Crystal	Space group	Functional	Remark	Formation energy per atom [eV atom⁻¹]
Li2TlNO4	I-42m, no. 121	r2SCAN	-	-0.92
Cu2CaSnSSe3	Cm, no. 8	r2SCAN+rVV10	-	-0.77
LiRhTe2	P-3m1, no. 164	LDA	doubtful: it includes the strain energy of another functional's geometry	-0.62
PtPd3	Cmmm	RPA@r2SCAN	-	-0.06
LuNiGa	P-6m2	optPBE-vdW	-	-0.60
Pb4SnS4Se	R-3m, no. 166	PET-MAD-S 1.6 (machine-learned potential)	-	-0.64
ScGeSbTe4	R3m	optB86b-vdW	doubtful: it includes the strain energy of another functional's geometry	-0.50
Hf3Ge	Pm-3m	LDA	doubtful: it includes the strain energy of another functional's geometry	-0.32
InAlSTe	Pm, no. 6	LDA	doubtful: it includes the strain energy of another functional's geometry	-0.47
BaGa3In	I4mm, no. 107	PET-OMAD-S (machine-learned potential)	-	-0.41
Au2AsPO8	C2, no. 5	r2SCAN+D3(BJ)-ATM	-	-1.13
Sn7Ge	I-42m	LDA	-	0.10